Calculated properties

* NbSi2 (P6222), C40 structure, in shear on (11-20) along [0001], other stresses relaxed: r2SCAN meta-GGA (remark: not checked against measurements; in r2SCAN an instability sets in before the peak) engineering shear strain γ at the ideal shear strength 21 %
* GeTe (germanium monotelluride) (R3m), polar rhombohedral structure, in shear on (11-20) along [-1101], other stresses relaxed: DFT (PBEsol) (remark: not checked against measurements) engineering shear strain γ at the ideal shear strength 12.2 %
* GaAs (gallium(III) arsenide) (F$\bar{4}$3m), in shear on (111) along [1-10], other stresses relaxed: RPBE (remark: not checked against measurements) engineering shear strain γ at the ideal shear strength 29.9 %
* VAl3 (I4/mmm), D022 structure, in shear on (001) along [010], other stresses relaxed: r2SCAN meta-GGA (remark: not checked against measurements; in r2SCAN an instability sets in before the peak) engineering shear strain γ at the ideal shear strength 26.8 %
* Mo$_{2}$C (dimolybdenum carbide) (Pbcn), ζ-Fe2N-type structure, axes a < c < b, in shear on (010) along [001], other stresses relaxed: RPBE (remark: not checked against measurements; in r2SCAN an instability sets in before the peak) engineering shear strain γ at the ideal shear strength 21 %
* CoSi$_{2}$ (cobalt disilicide) (Fm$\bar{3}$m), fluorite-type structure, in shear on (110) along [1-10], other stresses relaxed: RPBE (remark: not checked against measurements; in r2SCAN an instability sets in before the peak) engineering shear strain γ at the ideal shear strength 49 %
* SiO$_{2}$ (silicon dioxide) (P4$_{1}$2$_{1}$2), α-cristobalite structure, in shear on (011) along [100], other stresses relaxed: DFT (PBEsol) (remark: not checked against measurements; in r2SCAN an instability sets in before the peak) engineering shear strain γ at the ideal shear strength 50.7 %
* WS$_{2}$ (tungsten disulphide) (P6$_{3}$/mmc), 2H polytype, in shear on (0001) along [2-1-10], other stresses relaxed: r²SCAN+rVV10 (remark: not checked against measurements) engineering shear strain γ at the ideal shear strength 7.0 %